| formula | symmetry | functional | remark | result |
|---|---|---|---|---|
| BaPbZr2O6 | Pmm2, orthorhombic | LAK | doubtful | hole eff. mass (directional harmonic avg.) 1.798 m₀ |
| ordered Ga0.75Al0.25P0.5Sb0.5 | P3m1, trigonal | PBEsol | - | D_calc 4.655 g/cm3; mean nearest-neighbour (NN) spacing 2.454 Å; length of lattice vector a 4.074 Å; unit cell dimension c 13.44 Å; mean distance d_avg of the 4 nearest atoms from the Sb site 2.582 Å |